Simulation summary

Zr(O<sub>1−x</sub>S<sub>x</sub>)<sub>2</sub> (x = 0.125) in #14, chemically disordered alloy / r²SCAN (remark: The cell didn't keep the structure that is given, since its atoms moved up to 1.0 Å from their sites, so its values are those of a distorted form) / atomic volume 12.9 Å³ per atom
C0.933Sn0.067 in Fd-3m, random alloy / r²SCAN (remark: Its mixing energy is beyond any such alloy's, so the calculation probably failed) / atomic volume 6.8 Å³ per atom